First-principles data

| formula | symmetry | case | functional | remark | result |
|---|---|---|---|---|---|
| gas-phase dissociative ionization e⁻ + InF3(thf) → InF3 + THF⁺ + 2 e⁻ | - | thf: tetrahydrofuran | ωB97M-V//ωB97X-D3(BJ) | not checked against measurements | thermodynamic threshold (T = 0 K) 10.56 eV |
| surface reaction CH3CHC(O)CHCHCHC* + O* ⟶ CH3CHC(O)CCHCHC* + OH* on the Ir(111) slab | - | - | harmonic transition-state theory on RPBE//rev-vdW-DF2 | - | lg(k_f/s⁻¹) at 200 °C, site-normalised, unit coverages 2.5; lg(k_f/s⁻¹) at 300 °C, site-normalised, unit coverages 4.4; lg(k_f/s⁻¹) at 400 °C, site-normalised, unit coverages 5.7; log10(k_rev/s⁻¹) at 300 °C, per site at unit coverages 6.5 |
| amorphous phase of In-Ga-Zn-O with 1:4:1 cation stoichiometry | - | Ga atom (bonded to 4 O; 3.71 Å from the defect) at an O vacancy holding two H (charge 0; as two H on metals; the missing O was bonded to 1 In and 2 Ga; nearest metals Ga at 2.1 Å, Ga at 2.4 Å, In at 2.5 Å, Ga at 2.9 Å and Ga at 3.3 Å) | LAK on r2SCAN geometries | such values missed their lab check; a learned potential made the glass | ⁷¹Ga quadrupole coupling constant (C_Q) 9.2 MHz |
| LiRuGa2 intermetallic | Fm-3m | - | RPBE + Boltzmann transport | the same calculation in r2SCAN missed its lab check | carrier mean free path of the electrons at 295 K, as the ρλ product over the electron-phonon resistivity 4.31 nm; current-weighted mean electron scattering length λ_mfp at 295 K 4.68 nm |
| clean (0001) facet of Ru | - | reaction [C5H7O2]* + Ru(cymene)(chd) → [C5H7O2]Ru(cymene)* + chd (Ru(cymene)(chd) = (1,3-cyclohexadiene)(p-cymene)ruthenium) at a full inhibitor layer of acetylacetone (enol) (bound by Hacac → C5H7O2* + ½ H2; 2.5 per nm²), in-plane cell area 1.57 nm² | r2SCAN+rVV10 | not checked against measurements; other bonds change too | overall reaction energy, separated reactants to separated products 2.12 eV |
| tungsten silicide W5Si3 | I4/mcm | substitutional C (C_W) in the off-centre configuration, Wyckoff position 16k, occupied by W | LAK + defect scattering theory | not checked against measurements; spin-orbit coupling would change it | direction-averaged residual resistivity per atomic percent in the dilute limit 51.7 μΩ cm per at.% |
| 4H-SiC | - | bromine substituting for carbon, Wyckoff 2b site with 4 Si neighbours, mean distance 1.88 Å, under the most favourable growth conditions, Δμ_Br = -1.15 eV and Δμ_C = -0.59 eV relative to the elemental phases | r2SCAN with HSE06 band edges | not converged with the cell's size; an unsure finite-size correction; not checked against measurements | formation energy (charge +3, Fermi level at VBM) 2.27 eV; defect formation enthalpy with the Fermi energy at midgap 6.97 eV |
| α-cristobalite SiO2(101) with 4.9 single silanols per nm² | - | Mo atom (in Cl3H2MoN; bonded to N and 3 Cl, and to O of the surface) of the adsorbed product of the step O-MoCl4* + NH3 → O-MoCl3(NH2)* + HCl (earlier: MoCl5 binds at O-H and loses Cl as HCl), coverage 0.61 per nm² | PBEsol ΔSCF on r2SCAN+rVV10 geometries | its lab check passed, but had no case like this; its calibration, in a metal, may not carry over; the product may have lower forms; about the mean of a spin-split line; functionals disagree widely; less sure for a transition metal in a compound | E_B(Mo 3d5/2) (adsorbate-free surface E_vac = 0, calibrated to one experimental line) 237.61 eV |
| amorphous In-Ga oxide (In:Ga = 1:1) | - | Ga atom (bonded to 4 O; 3.69 Å from the defect) at an O vacancy (charge 0; the missing O was bonded to 2 In and 1 Ga; nearest metals In at 1.6 Å, In at 1.8 Å, Ga at 2.2 Å, Ga at 3.6 Å and Ga at 3.7 Å) | LAK on r2SCAN geometries | such values missed their lab check; a learned potential made the glass | ⁷¹Ga quadrupole coupling constant (C_Q) 22.4 MHz |
| single tungsten adatom on a pseudomorphic platinum monolayer on tungsten (110) | - | - | r2SCAN+rVV10 | the added element's arrangement is assumed | energy change on exchange with a surface atom -1.774 eV |
| gas-phase reaction Fe(tfac)3 → Fe(tfac)2 + tfac | - | tfac: trifluoroacetylacetonato | a collision-limit estimate on PBE0-D3(BJ) | not checked against measurements; a ground state's spin is unsure | upper limit of log10 k∞ (k∞ in s⁻¹) at 200 °C -2.3; upper limit of log10 k∞ (k∞ in s⁻¹) at 300 °C 1.8; upper limit of log10 k∞ (k∞ in s⁻¹) at 400 °C 4.6 |
| 16-formula-unit anatase TiO2 cell containing 2 In_Ti and 1 oxygen vacancy (V_O) | - | lowest-energy configuration found, zero stress, space group Pm, axes of the ideal anatase cell with a ≤ b | r2SCAN+rVV10 | not checked against measurements | unit-cell dimension a 3.780 Å; lattice constant b 3.781 Å; unit cell parameter c 9.844 Å; formula-unit volume 35.18 Å^3; maximum angular distortion of the unit cell from 90° 0.1 deg |
| gaseous Ca(allyl)2⁺ | - | doublet, cation of: bis(allyl)calcium | ωB97X-D3(BJ) | - | zero-point energy 3.723 eV |
| Os2Al3 intermetallic | I4/mmm | aluminum-on-osmium antisite defect | PBEsol + dilute-defect thermodynamics | not checked against measurements; uses lower magnetic states in which it wasn't relaxed | effective defect formation energy E_f,eff from the local Arrhenius slope of concentration at 300 °C, stoichiometric compound 1.36 eV; apparent defect formation energy at 300 °C, 0.2 at.% excess Al 0.00 eV; apparent defect formation energy at 300 °C, 0.2 at.% excess Os 2.72 eV |
| ligand exchange between Rh(CH2CHCH2)(CO)2 and SiH3N(CH3)2 to give Rh(N(CH3)2)(CO)2 and SiH3CH2CHCH2 in the gas phase | - | - | PBE0-D3(BJ)//ωB97X-D3(BJ) | not checked against measurements; the saddle lies below the separated products | Δ‡H at 298 K (singlet PES, referenced to separated reactants) 112.7 kJ/mol |
| MoO2Br2* → MoOBr2* + O* on Mo(321) | - | - | RPBE//rev-vdW-DF2 | this method puts whole depositions too far uphill; a pose with a barely broken bond is lower | reaction energy for separately adsorbed reactants and products -0.27 eV |